DFT results

harmonic transition-state theory on r2SCAN+rVV10//rev-vdW-DF2 predicts that the reaction SiI* + H* → HI* + Si* on Co/Si-terminated CoSi2(110) (remark: the same calculation in rev-vdW-DF2 missed its lab check on barriers; only an estimate, as no saddle converged) has a log10 of the site-normalized forward rate constant in s⁻¹ at unit coverages, 200 °C of -7.9, a log10 of the site-normalized forward rate constant in s⁻¹ at unit coverages, 300 °C of -4.2, a log10 of the site-normalized forward rate constant in s⁻¹ at unit coverages, 400 °C of -1.6 and a common logarithm of the rate constant of the back reaction in s⁻¹ per site, at 300 °C and unit coverages of 8.8.
harmonic transition-state theory on r2SCAN+rVV10//rev-vdW-DF2 gives Langmuir–Hinshelwood reaction of Pt(acac)* with O* to Pt* + CH₃C(O)₂CHC(CH₃)O* on the Pt(111) facet (acac: acetylacetonate) (remark: the same calculation in rev-vdW-DF2 missed its lab check on barriers; the path may rise further; the barrier may be too low, as DFT didn't follow the whole path; only an estimate, as no saddle converged) a log10 of the site-normalized forward rate constant in s⁻¹ at unit coverages, 200 °C of -5.5, a log10 of the site-normalized forward rate constant in s⁻¹ at unit coverages, 300 °C of -2.6, a log10 of the site-normalized forward rate constant in s⁻¹ at unit coverages, 400 °C of -0.5 and a common logarithm of the rate constant of the back reaction in s⁻¹ per site, at 300 °C and unit coverages of 5.1.